DFT results

Crystal, Space group, System, Theory, Remark, E_f [eV]
CN₃VW₃, No. 156, "neutral C-site vacancy (v_{C}), 32-atom cell, from the pure elements", HSE06, doubtful: it includes the strain energy of another functional's geometry, 2.1